Computed values

gas-phase oxidative addition Ru(PhEt) + Si2H6 → Ru(PhEt)(SiH3)2, PhEt: ethylbenzene by PBE0-D3(BJ)//ωB97X-D3(BJ) (ωB97X-V for some structures) (remark: the same calculation in ωB97M-V missed its lab check on transition metals' reaction enthalpies; a species has a lower, rearranged form; the bond is only partly broken in the product; a species is a high-lying triplet, not what would really form) => reaction enthalpy ΔH$_{r}$ (298 K) -169.4 kJ/mol
F/Pt(111), the most weakly bound atom of an adsorbed layer of 10.6 F atoms/nm² (5 per cell), with the others left on the surface, most stable site by rev-vdW-DF2 => vibrational wavenumber of F in the frozen host (lowest of its three modes) 87 cm^-1, middle of the three vibrational frequencies of F (host atoms fixed) 102 cm^-1, frozen-host frequency of the hardest of the three vibrational modes of the fluorine atom 343 cm^-1
polar orthorhombic (Pca21) ZrO2 with Er on 6.25% of the cation sites and compensating vacancies on 1.56% of the O sites, (001) film at 0% biaxial strain, one quasi-random Zr30Er2O63 cell, single domain, axis 1 the long one and 3 along the polarization as counted from fluorite by r2SCAN+rVV10 (remark: not checked against measurements) => C$_{44}$ 82 GPa, C$_{55}$ 77 GPa, C$_{66}$ 112 GPa
amorphous TiO2 with 4.1 OH per nm², HfCl4 adsorbed on a full inhibitor layer of bis(dimethylamino)dimethylsilane (bound by SiMe2(NMe2)2 + H* → SiC4H12N* + C2H7N; 2.0 per nm²), 1.46 nm² cell by HSE06-D3(BJ)//r2SCAN+rVV10 (remark: not checked against measurements; one patch of a glass that a learned potential made) => non-dissociative adsorption energy (negative if bound) -1.46 eV